First-principles data

At the ωB97M-V//ωB97X-D3(BJ) level, the gas-phase dissociation B(CH2SiMe3)Cl2⁻ → B(CH2SiMe3)Cl + Cl⁻ (remark: not checked against measurements; the ion is at best metastable) shows a dissociation energy D_0 of 1.64 eV.
At the r2SCAN ΔSCF on r2SCAN+rVV10 geometries level, a C atom (in C2H6In; bonded to 3 H and In; one of 2 alike) of the adsorbed product of the step O-H* + InMe3 → O-InMe2* + CH4 on hydroxylated anatase TiO2(001), with 4.7 terminal OH per nm² (coverage 0.78 per nm²) (remark: not checked against measurements; the real surface's full reconstruction is left out; the product may have lower forms) shows a C 1s core-level shift relative to C bonded to 3 H and In in gas-phase InMe3 of -0.52 eV, an initial-state part of the C 1s shift (relative to C bonded to 3 H and In in gaseous InMe3) of 0.57 eV and a final-state (screening) part of the C 1s shift (relative to C bonded to 3 H and In in gaseous InMe3) of -1.09 eV.
At the r2SCAN+rVV10 level, the removal of one surface atom as SiO(g) on Si0.5Ge0.5(100)-(2×1), with one Cl on each dimer atom, after adsorbing 3.3 O per nm² (1.23 nm² cell) (remark: not checked against measurements; a rebuilt layer, which a real surface needn't reach; an upper bound; one random arrangement of the alloy) shows an energy required for removal at the least strongly held site found, any ligands being taken from the surface of 4.43 eV.
According to PBE0-D3(BJ)//ωB97X-D3(BJ), electron-impact ion-pair formation of Re⁺ and H⁻ from gas-phase ReH (remark: not checked against measurements) has a 0 K thermochemical limit for the reaction of 9.09 eV.
At the scalar-relativistic ωB97M-V level, the calcium–zinc neutral-atom pair in isolation (state: lowest found, energy reference: free atoms) (remark: not checked against measurements) shows a pair potential V(r) at r = 1.1 Å of 58.95 eV, a pair potential V(r) at r = 1.2 Å of 39.84 eV, a pair potential V(r) at r = 1.3 Å of 27.45 eV, a pair potential V(r) at r = 1.4 Å of 19.42 eV, a pair potential V(r) at r = 1.5 Å of 14.16 eV and a pair potential V(r) at r = 1.6 Å of 10.63 eV.
At the LAK on r2SCAN geometries level, an O atom (bonded to 1 In and 2 Ga at 1.81 to 2.18 Å) in amorphous 2:2:1 indium-gallium-zinc oxide (quenched structure 1, no defects) (remark: such values missed their lab check; a learned potential made the glass) shows a C_Q(¹⁷O) of 5.73 MHz.
According to scalar-relativistic ωB97M-V, an isolated pair of neutral Si and I atoms (lowest electronic state found, relative to the separate atoms) (remark: not checked against measurements) has a pair potential V(r) at r = 2 Å of -1.189 eV and a pair potential V(r) at r = 2.2 Å of -2.772 eV.
At the ωB97X-D3(BJ) level, gaseous In(SiH2F)F2 shows a molecular dipole moment of 4.30 D.
According to DFT-r2SCAN, an In atom (bonded to 4 O and 1 H; to 4 O without the defect; 1.93 Å from the defect) at an O vacancy holding one H (charge +1; as H on metal; the missing O was bonded to 2 In and 1 Zn; nearest metals In at 1.9 Å, In at 2.0 Å, In at 3.2 Å, Zn at 3.4 Å and In at 3.4 Å) in low-density a-InGaZnO4 model with ρ = 5.53 g·cm⁻³ (remark: such values missed their lab check, which had only other elements; a learned potential made the glass; includes a lasting rearrangement of the glass) has an indium-115 quadrupolar coupling C_Q of 217 MHz and a η (EFG) of 0.25.
According to ωB97M(2)//PBE0-D3(BJ), the gas-phase reaction Ni(iPrCp)2 → Ni(iPrCp) + iPrCp (remark: not checked against measurements) has a bond strength as the dissociation enthalpy at T = 298 K of 373.7 kJ/mol.
At the one-shot HSE06 on r2SCAN+rVV10 orbitals and geometries level, a vacuum-separated Hf0.5Zr0.5O2 (101) slab containing 5 cation planes and constructed from the tetragonal structure (space group P42/nmc) (indexing cell: 3.6 × 3.6 × 5.2 Å, cation order: alternating Hf/Zr planes, NH3 coverage: 1 per 45 Å² cell on each face) (remark: not checked against measurements; it may have no barrier to the lower form; sensitive to the arrangement of H; only metastable; the k-mesh can miss a band edge) shows an IE (higher-E_vac face) of 6.54 eV, an ionisation energy on the lower-vacuum-level side of 6.35 eV, an electron affinity (E_vac − EC), higher-E_vac face of 0.93 eV, an electron affinity (EA) on the lower-vacuum-level side of 0.73 eV and a calculated band gap (counting any surface states) of 5.62 eV.
At the RPBE + transition-state theory with r2SCAN vibrations level, silicon-on-titanium-site plus titanium monovacancy pair in hexagonal Ti5Si3 in P63/mcm (remark: the same calculation in r2SCAN missed its lab check on diffusion in compounds; a lower path may exist; uses lower magnetic states in which it wasn't relaxed) shows a log10(D_defect,c / cm² s⁻¹) at 300 °C of -16.7.